We ran transition-state theory on rev-vdW-DF2//r²SCAN+rVV10 on the reaction Ge-H* + BCl3 → Ge-Cl* + BHCl2 (ligand's swap with surface hydrogen) on 2×1-reconstructed Ge(100) with each dimer atom terminated by one H (1.28 nm² cell) (remark: not checked against measurements) and found that its log10 of the rate constant in s⁻¹ from the adsorbed state at 300 °C is 9.1 and its log10 of the rate constant in s⁻¹ from the adsorbed state at 400 °C is 9.6.